With DFT (LDA), we obtain for tetragonal Co1 Rh1 Si4 [I422, no. 97] a D(E) averaged from about 0.4 eV below to about 0.4 eV above E_F of 0.339 states/eV per atom and an energy of mixing ΔE_mix (reference states: CoSi2 and RhSi2, both in space group I4/mcm) of 41.70 meV per atom.
With r2SCAN-L, we obtain for trigonal As2 B3 Ga5 N6 [P3m1, no. 156] a D(E) averaged from about 0.4 eV below to about 0.4 eV above E_F of 0.070 states/eV per atom.
With DFT-HSE06, we obtain for IrPb2 [Fm-3m] a D(E) averaged from about 0.4 eV below to about 0.4 eV above E_F of 0.383 states/eV per atom and a max. Γ phonon freq. (computed cell) of 129.1 1/cm.
Calculations on FeRu3Cu2Al6 [I4mm] with DFT-r2SCAN yield a D(E) averaged from about 0.4 eV below to about 0.4 eV above E_F of 0.476 states/eV per atom, a max. Γ phonon freq. (computed cell) of 395.9 1/cm and an energy of mixing ΔE_mix (reference states: Fe2CuAl3 and Ru2CuAl3, both in space group P4/mmm) of 10.72 meV per atom.
With DFT-r2SCAN, we obtain for hexagonal Mg1 P1 [P-62m, no. 189] a D(E) averaged from about 0.4 eV below to about 0.4 eV above E_F of 0.179 states/eV per atom.
With DFT (LDA), we obtain for orthorhombic Co1 Ni1 Rh1 Ti1 [Pmmm, no. 47] a D(E) averaged from about 0.4 eV below to about 0.4 eV above E_F of 1.084 states/eV per atom, a spin polarization near the Fermi level of -22.63 % and a largest local spin magnetic moment μ_spin of 0.894 μ_B.
Calculations on In3B3As4Sb2 [P3m1] with DFT (LDA) yield a D(E) averaged from about 0.4 eV below to about 0.4 eV above E_F of 0.185 states/eV per atom.
With r2SCAN+rVV10, we obtain for monoclinic Se3 Ta1 Te1 W1 [Pm, no. 6] a D(E) averaged from about 0.4 eV below to about 0.4 eV above E_F of 0.397 states/eV per atom.
With DFT-r2SCAN, we obtain for rhombohedral Cr2 Mo1 Ru1 [R-3m, no. 166] a D(E) averaged from about 0.4 eV below to about 0.4 eV above E_F of 1.419 states/eV per atom and a max. Γ phonon freq. (computed cell) of 239.1 1/cm.
Calculations on Pt3NbSe2Te6 [P3m1] with DFT-HSE06 yield a D(E) averaged from about 0.4 eV below to about 0.4 eV above E_F of 0.440 states/eV per atom.
Calculations on hexagonal Al1 C2 Ta1 Ti2 [P63mc, no. 186] with DFT-r2SCAN yield a D(E) averaged from about 0.4 eV below to about 0.4 eV above E_F of 0.314 states/eV per atom.
With HISS, we obtain for Mg3Hf2ZrNi6 [Immm] a D(E) averaged from about 0.4 eV below to about 0.4 eV above E_F of 0.494 states/eV per atom and an energy of mixing ΔE_mix (reference states: MgZrNi2 and MgHfNi2, both in space group Fm-3m) of 0.425 meV per atom.